At the transition-state theory on rev-vdW-DF2//r2SCAN+rVV10 level, tris(acetylacetonato)ruthenium adsorbed on a full inhibitor layer of bis(dimethylamino)dimethylsilane (bound by SiMe2(NMe2)2 + H* → SiC4H12N* + C2H7N; 2.1 per nm²), less one molecule per cell, on a-SiO2 with a surface OH coverage of 4.1 per nm² (surface cell area 1.45 nm², p = 10 Pa) (remark: not checked against measurements; one patch of a glass that a learned potential made; the reference layer relaxed to a lower form; the slab has a lower form; with estimated vibrations) shows a log10 of the equilibrium fractional coverage by the intact molecule, ignoring reactions (250 °C) of -5.8.